Simulation summary

## Si(100)-(2×1), with one Br on each dimer atom, one impact of a neutral 25 eV Cl atom, incident along the normal, aimed at a point 0.1 Å from the highest Si atom, on a line that passes 0.77 Å from Br 2.1 Å above the top and 0.10 Å from Si at the top, slab at 0 K, depths below the host's highest atom, negative above it
r2SCAN molecular dynamics results
remark: one trajectory, not a mean
kinetic energy of the projectile at t = 0.8 fs: 25.29 eV
kinetic energy of the projectile at t = 6.1 fs: 25.35 eV
kinetic energy of the projectile at t = 11.5 fs: 25.34 eV
kinetic energy of the projectile at t = 16.9 fs: 23.88 eV
kinetic energy of the projectile at t = 22.9 fs: 12.97 eV
kinetic energy of the projectile at t = 25.2 fs: 8.28 eV

## amorphous Ga-Zn mixed oxide with a molar Ga-to-Zn ratio of 1:2, O atom (bonded to 2 Ga and 1 Zn; 3.15 Å from the defect) at an O vacancy (charge 0; the missing O was bonded to 1 Ga and 2 Zn; nearest metals Zn at 1.3 Å, Ga at 1.6 Å, Zn at 1.7 Å, Zn at 3.4 Å and Ga at 3.5 Å)
r²SCAN results
remark: such values missed their lab check; a learned potential made the glass
C_Q(¹⁷O): 4.67 MHz
electric-field-gradient (EFG) asymmetry η: 0.52

## the reaction CH3C* → CH3* + C* on Si-terminated HfSi(210) (axes b < c < a)
r2SCAN+rVV10//rev-vdW-DF2 results
remark: not checked against measurements; the surface itself rearranges
reaction energy for separately adsorbed reactants and products: 1.05 eV

## bixbyite In2O3 (Ia-3, #206), indium vacancy defect neighboring a magnesium substitutional on indium, ground-state structure at each charge state q
DD-r2SCAN results
remark: not checked against measurements
relaxation volume in charge state -1 with the Fermi level at the valence band maximum: -1.8 Å³
ΔV_rel (q = -1, EF = EC): -7.5 Å³